DFT results

| Formula | Space group | System | experiment | Theory | Remark | Result |
|---|---|---|---|---|---|---|
| ZnCd5S4Te2 | P1 | - | - | MACE-MPA-0 (machine-learned potential) | - | modulus of rigidity (Hill average) 15.56 GPa; Hill-averaged Young's modulus 41.88 GPa; maximum zone-centre phonon frequency ω_max of the modelled cell 260.3 cm-1; excess enthalpy over a mechanical mixture of Imm2 Zn3S2Te and Imm2 Cd3S2Te 6.233 meV/atom; Poisson's ratio (Voigt–Reuss–Hill average) 0.346; polycrystalline longitudinal sound velocity 3.640 km s⁻¹ |
| Y2O2S | C2/c | with the lattice vectors of Bi2O2S | unstrained Y2O2S (P-3m1): static permittivity = 18 (approximate) | PBEsol | - | total (electronic + ionic) dielectric constant 41.6 |
| TaAg intermetallic | P4/mmm | - | - | rMS-RPBEl | - | formation energy 0.34 eV atom⁻¹ |
| Al4PAs2Sb | R3m | - | - | HISS+SOC | - | electron effective mass 0.32 m0 |
| MgLaPd2Si | I-4m2 | - | - | r²SCAN | - | density 6.779 g/cm^3; avg. NN distance rNN 2.686 Å; lattice parameter a 4.276 Å; lattice parameter c 10.83 Å; mean distance between the silicon site and the 8 closest atoms 2.777 Å |
| Ta2GeC | R3m | - | - | PET-OMat-S (machine-learned potential) | - | formation energy -0.49 eV atom⁻¹ |
| LiYNiSi | F-43m | on the lattice of LiYPdSi | - | PBEsol | - | largest on-site spin moment 0.000 Bohr magnetons |
| Zr4NiCo intermetallic | I422 | - | - | MACE-MPA-0 (machine-learned potential) | - | formation energy -0.29 eV atom⁻¹ |
| Rb2TlKH4 | Cmmm | on the lattice of CsRb2KH4 | - | revPBE0 | - | lowest optical phonon frequency at Γ (imaginary shown as negative) -243.9 cm-1 |
| IBr | P21/c | - | - | HSE06+D3(BJ) | doubtful: it relaxed to a cell whose proportions differ from the given one's by over 8% | volume per atom 36.3 A^3/atom |
| Li3MoO3F3 | R3 | under 6 GPa pressure | - | PBEsol | - | total (electronic + ionic) dielectric constant 8.8 |
| Hg4SeTe3 | P-4m2 | - | - | r²SCAN | - | density 7.724 g/cm^3; avg. NN distance rNN 2.791 Å; lattice parameter a 4.591 Å; mean distance between the mercury site and the 4 closest atoms 2.806 Å |